Compound & Symmetry & Functional & Calculated band gap [eV] \\
\hline
InGaPAs & Pmm2 & HSEsol & 0.77 \\
ordered Ge0.25Si0.75 & P3m1 & HSE & 0.98 \\